According to DFT (LDA), a neutral C interstitial in Ti2CGe (space group R-3m) (28-atom cell) has an average DOS within approximately ±0.4 eV of the Fermi level of 0.527 states/eV per atom.